DFT (r2SCAN) predicts that Ba3Ga3N5(0 0 1) in C2/c (outermost layer half a plane of Ba, subsurface N, from the bulk band edges) has an electron affinity of 0.5 eV.
r²SCAN+rVV10 gives Tl6SCl4(1 0 1) in P4/mnc (outermost layer Cl, subsurface Tl, from the bulk band edges) an electron affinity of 3.2 eV.
DFT (r2SCAN) gives SrTi(PO4)2(2 0 -1) in C2/c (outermost layer half a plane of SrO2, subsurface 2 O, from the bulk band edges) an electron affinity of 4.8 eV.
hybrid DFT (HSE06) predicts that the (02-21) surface of RhTe6Br3 in R-3c (ending in 2 Te over Te, from the bulk band edges) has an electron affinity of 4.6 eV.
DFT (r2SCAN) predicts that the (100) surface of TiSiO4 in F-43m (ending in half a plane of O over Ti, from the bulk band edges) has an electron affinity of 3.2 eV.
hybrid DFT (HSE06) predicts that rhombohedral ferric fluoride(01-12) in R-3c (outermost layer half a plane of F, subsurface F and Fe, from the bulk band edges) has an electron affinity of 6.3 eV.
DFT (r2SCAN) predicts that matlockite-type barium chlorofluoride(1 0 0) in P4/nmm (outermost layer BaClF, subsurface BaClF, from the bulk band edges) has an electron affinity of 0.5 eV.
hybrid DFT (HSE06) predicts that β-tin(II) tetraborate(1 0 0) (outermost layer half a plane of SnO, subsurface B, from the bulk band edges) has an electron affinity of 1.2 eV.
Experimentally, CuInS2 (chalcopyrite, I-42d) has an electron affinity of 4.04 eV. DFT (r2SCAN) gives a (0 0 1) slab of roquesite (copper indium disulfide) (outermost layer half a plane of CuIn, subsurface 2 S, from the bulk band edges) an electron affinity of 4.0 eV.
DFT (r2SCAN) predicts that chalcopyrite-type silver iron disulfide(1 0 1) (outermost layer S, subsurface Fe, from the bulk band edges) has an electron affinity of 5.6 eV.
hybrid DFT (HSE06) gives Zr2SeS3(4 0 -1) in C2/m (outermost layer Se, subsurface S, Zr and S, from the bulk band edges) an electron affinity of 5.2 eV.
DFT (r2SCAN) gives Sr9Sn3O2(0001) in P-3m1 (outermost layer Sr3Sn, subsurface O, Sr3Sn and O, from the bulk band edges) an electron affinity of 3.1 eV.
hybrid DFT (HSE06) gives copper chromium diselenide(11-20) in R3m (outermost layer CuCrSe2, subsurface CuCrSe2, from the bulk band edges) an electron affinity of 4.5 eV.
hybrid DFT (HSE06) gives the (001) surface of Zr2Pt2GaBi in I-42d (ending in 2 Pt over Zr2GaBi, from the bulk band edges) an electron affinity of 3.7 eV.
hybrid DFT (HSE06) gives the (110) surface of Ca2Sb2O7 in Imma (ending in half a plane of O over O and 2 O, from the bulk band edges) an electron affinity of 4.2 eV.
r²SCAN+rVV10 gives BaCu2Te2(1 0 0) in Pnma (outermost layer Ba, subsurface Te, from the bulk band edges) an electron affinity of 2.8 eV.
DFT (r2SCAN) gives BaZrGeO5(1 1 0) in C2/c (outermost layer O, subsurface Ba, from the bulk band edges) an electron affinity of 3.1 eV.
r²SCAN+rVV10 gives Al2SbAs(0 0 1) in P-4m2 (outermost layer half a plane of Al, subsurface As, from the bulk band edges) an electron affinity of 4.3 eV.
DFT (r2SCAN) gives the (210) surface of GaAl3P4 in P-43m (ending in half a plane of GaAl over 2 P, from the bulk band edges) an electron affinity of 3.8 eV.
DFT (r2SCAN) predicts that Sn6SiO8(1 0 0) in F-43m (outermost layer 2 O, subsurface Sn, from the bulk band edges) has an electron affinity of 3.6 eV.
DFT (r2SCAN) predicts that dicalcium germanate(0 1 0) in Pnma (outermost layer half a plane of Ca, subsurface O, from the bulk band edges) has an electron affinity of 1.6 eV.
r²SCAN+U predicts that the (112) surface of orthorhombic CrVO4 in Cmcm (ending in half a plane of O over half a plane of O and O, from the bulk band edges) has an electron affinity of 5.5 eV.
hybrid DFT (HSE06) predicts that the (001) surface of Ca2RhNbO6 in P21/c (ending in 2 O over RhNb, from the bulk band edges) has an electron affinity of 3.4 eV.
r²SCAN+rVV10 gives BaCa2Te3(10-10) in P-3m1 (outermost layer Ca (out of CaTe), subsurface Te (out of CaTe) and BaTe, from the bulk band edges) an electron affinity of 1.7 eV.
hybrid DFT (HSE06) predicts that loellingite iron diarsenide(1 1 0) (outermost layer As, subsurface As and 2 Fe, from the bulk band edges) has an electron affinity of 4.5 eV.
r²SCAN+rVV10 gives SrMg2Sb2(10-11) in P-3m1 (outermost layer Mg, subsurface Sb, from the bulk band edges) an electron affinity of 2.6 eV.
r²SCAN+rVV10 gives Ba3SrCa2Te6(1 0 0) in C2/m (outermost layer Te, subsurface BaCaTe, from the bulk band edges) an electron affinity of 2.9 eV.
hybrid DFT (HSE06) gives calcium titanium trioxide(0 1 0) in Cmcm (outermost layer O, subsurface Ti2O2, from the bulk band edges) an electron affinity of 3.7 eV.
DFT (r2SCAN) gives KSm(SO4)2·H2O(1 0 0) in P2_1/c (outermost layer O (out of OH), subsurface O (out of SO), S (out of SO), O, H (out of OH) and O, from the bulk band edges) (remark: 4f levels left out) an electron affinity of 2.5 eV.
hybrid DFT (HSE06) gives chalcopyrite zinc silicon diarsenide(1 1 0) (outermost layer ZnSiAs2, subsurface ZnSiAs2, from the bulk band edges) an electron affinity of 3.6 eV.
r²SCAN+rVV10 predicts that Ba3Sb4O(0 1 1) in P2_1/c (outermost layer Sb, subsurface Sb and Sb, from the bulk band edges) has an electron affinity of 3.1 eV.
hybrid DFT (HSE06) gives aluminium orthovanadate(1 1 2) in I-4 (outermost layer half a plane of O, subsurface AlV, from the bulk band edges) an electron affinity of 4.7 eV.